compound, case, theory, remark, result
am-InGaZnO4, "O atom (of a hydroxyl; neighbours In at 2.09 Å (which has 5 O), Zn at 2.09 Å (4 O), In at 2.27 Å (6 O); H at 1.001 Å; 1.0 Å from the defect) at interstitial H (charge +1; as a hydroxyl; nearest metals In at 2.4 Å, In at 2.7 Å, Zn at 2.8 Å, Ga at 2.8 Å and In at 2.9 Å), 1 eV line broadening, absolute energy scale set by the measured peak of ZnO", r2SCAN with a full core hole, not checked against measurements; a learned potential made the glass, "O K-edge XANES peak height (absolute cross section, peak 1 of 3) 1.12 Mb; O K-edge absorption cross section at the 2nd of 3 peaks 0.60 Mb; O K-edge XANES peak cross-section (peak 3 of 3) 0.40 Mb"
"aqueous conversion of [Bi(C2H3O2)(H2O)6]²⁺ (dodecahedral, singlet, ligand bound by 2 carboxyl O) to [Bi(C2H3O2)(H2O)5]²⁺ (capped trigonal prismatic, singlet, ligand bound by 2 carboxyl O)", "balanced by liquid water; ligand, in any protonation state: acetate", PBE0-D3(BJ)/SMD//B3LYP-D4 with no outer waters, not checked against measurements, ΔG° at 25 °C 1.8 kJ mol⁻¹